Q: What does PBEsol give for a neutral In vacancy in Rb2TlInO4 (P2/m) (32-atom cell, from the pure elements)?
A: The E_form is 8.3 eV.

Task: estimate the HSE06 result for the point defect V_Zr⁰ in rhombohedral Zr3NO (R-3) (30 atoms/cell).
Answer: average DOS within approximately ±0.4 eV of the Fermi level 0.354 states/eV per atom

Q: What does MACE-MPA-0 (machine-learned potential) give for rhombohedral CaCu3Si3GeO12 (R-3)?
A: The bulk modulus K is 232 GPa.

Task: estimate the r²SCAN result for a neutral Nb-on-Ge antisite (next to 3 Nb and 6 Pd) in NbPdGe (P-62m) (27-atom cell) (remark: doubtful: the average over energy may be far from the value at the Fermi level itself, and can even change the other way).
Answer: average DOS within approximately ±0.4 eV of the Fermi level 0.696 states/eV per atom

Q: What does AM05 give for orthorhombic TaNb3W4 (Pmmm)?
A: The average DOS within approximately ±0.4 eV of the Fermi level is 0.742 states/eV per atom.

Q: What does BEEF-vdW give for the orthorhombic VNiSi(0 1 0) surface (Pnma) (7.0-Å-thick slab)?
A: The average DOS within approximately ±0.2 eV of the Fermi level is 0.775 states/eV per atom, the spin polarisation in the vicinity of the Fermi level is 21.93 % and the largest atomic spin magnetic moment is 1.425 μB.

Q: What does PBEsol give for the point defect V_Br⁰ (next to 2 Ge and 1 Pb) in a sheet of PbGe2Br6 (27 atoms/cell)?
A: The work function Φ is 4.7 eV.

Q: What does HSE06 give for the (010) surface of Co2P2O7 (P21/c) (4.8 Å film) (remark: not the ground state)?
A: The surface energy per unit area is 0.6 J m-2.

Task: estimate the LDA result for RbKNaReO4 (I-4).
Answer: theoretical band gap 1.6 eV

Q: What does HSE06 give for the point defect Cl_O in cubic Ra2FeTaO6 (Fm-3m) (site fraction 1/24) (remark: not the ground state; doubtful: the run may have ended in a false, metastable or unconverged electronic or spin state)?
A: The theoretical largest eigenvalue gap in the neighborhood of the Fermi level is 2.369 eV, the theoretical energy of the lowest unoccupied state relative to the highest occupied state is 0.000 eV and the largest atomic spin magnetic moment is 4.112 μB.

Q: What does LDA give for the hexagonal Au3Ag(11-20) surface (P-6m2) (8.6-Å-thick slab)?
A: The average DOS within approximately ±0.2 eV of the Fermi level is 0.299 states/eV per atom.

Task: estimate the HSE12 result for the orthorhombic Ag5Cu(0 1 0) surface (Amm2) (7.0-Å-thick slab).
Answer: work function Φ 4.1 eV